DFT results

crystal & symmetry & case & method & elastic strain energy [meV per atom] & σ_uniaxial (tensile > 0) [GPa] \\
\hline
indium gallium arsenide (In2Ga3As5) & No. 119 & +2.25% uniaxial strain along [110] & MACE-MPA-0 (machine-learned potential) & 1.620 & 0.931 \\